Simulation summary

| crystal | case | method | remark | E(+1/0) − EV, with EV of amorphous In2O3 [eV] |
|---|---|---|---|---|
| an O vacancy with 2 N in place of 2 O beside it near the interface of amorphous HfO2 on amorphous In2O3 | 1.3 Å into the amorphous In2O3 from interface 1 | HSE06 hybrid DFT | one site in one model; a metastable level; the glass itself may hold the carrier; this method missed its lab check | 1.69 |